crystal  space group  theory  CIE L*  CIELAB a*  CIE 1976 b* coordinate  metric chroma C*ab
GeNb₃S₆  P6₃/mcm, No. 193  DFT (r2SCAN)  70  -2  2  3
Sc₄ZrZn  P4/mmm, No. 123  DFT (r2SCAN)  75  4  3  5
Nd₃S₄  I4̄3d, No. 220  DFT (r2SCAN)  48  5  -7  8
YZn₉In₂  R3̄m, No. 166  DFT (r2SCAN)  89  -1  -1  1
Ca₈Pd₃Ag₂  Cmmm, No. 65  DFT (r2SCAN)  86  -2  8  8
Fe₉ZnGe₂  I4/mmm, No. 139  DFT (r2SCAN)  78  2  2  3
Sc₄AuAlC₂  P6̄m2, No. 187  DFT (r2SCAN)  77  -3  4  5
Sr₂Pd₄GaSb₃  P4̄m2, No. 115  DFT (r2SCAN)  80  -8  29  30
Y₅PtAu₂  Pbam, No. 55  DFT (r2SCAN)  77  1  7  7
PaCoAu  Cmcm, No. 63  DFT (r2SCAN)  78  -1  -1  1
Ti4Mn3Ga  P4/mmm  DFT (r2SCAN)  79  -1  0.00  1
Ti₄GePN₂  P6̄m2, No. 187  DFT (r2SCAN)  80  2  3  3
ScZr₂  C2/m, No. 12  DFT (r2SCAN)  82  0.00  1  2
Ir₅CuGa₄  P4/mmm, No. 123  DFT (r2SCAN)  75  2  2  3
Cu10ZnAl6  P-31m  DFT (r2SCAN)  81  -1  -2  3
PuSn₃  Pm3̄m, No. 221  DFT (r2SCAN)  87  -1  5  5
CaAgAuSi2  I-4m2  DFT (r2SCAN)  68  0.00  -6  6
alpha-Na₂MgPb  -  DFT (r2SCAN)  79  -5  8  10
Ca₂AuP  Amm2, No. 38  DFT (r2SCAN)  69  -3  -4  5
MnFeSi₂  P4/mmm, No. 123  DFT (r2SCAN)  71  -2  -8  8
SrMg₂Pd₂  I4/mmm, No. 139  DFT (r2SCAN)  84  2  9  9
TaCoSi  P21/m  DFT (r2SCAN)  78  0.00  2  2
Pt₂PdIn  P4/mmm, No. 123  DFT (r2SCAN)  83  1  2  2
ScRh₃C  Pm3̄m, No. 221  DFT (r2SCAN)  80  -6  4  7